{"formula": "AuTlI4", "sg": "C2/m", "xc": "HSE06 hybrid DFT", "photon energy at which the absorption coefficient reaches 10 μm⁻¹ [eV]": 1.992, "589 nm reflectivity [%]": 24.20, "n at 589 nm": 2.705, "extinction coefficient at 589 nm": 0.740, "n at 193 nm": 1.288, "extinction coefficient at 193 nm": 1.322}
{"formula": "Sc5SeS4", "sg": "Immm", "xc": "r2SCAN-L", "calculated electronic band gap [eV]": 0.0}
{"formula": "TiTaFeCo", "sg": "F-43m, No. 216", "case": "-1% biaxial strain in the (001) plane", "xc": "mBEEF", "net magnetic moment μ [μB/atom]": 0.5}
{"formula": "C3S8", "sg": "P-1", "case": "at 2 GPa", "xc": "r2SCAN+D3(BJ)", "calculated electronic band gap [eV]": 1.3}